Computed values

Crystal	Functional	Remark	Activation energy for adatom hopping along the easiest direction [eV]
a single Zr adatom on Mo(110)	r²SCAN+rVV10	this method missed its lab check on barriers	0.307
a single Ru adatom on monolayer MoS2 under 3% of biaxial tension	GGA-PBEsol	the same calculation in r2SCAN+rVV10 missed its lab check on barriers	0.917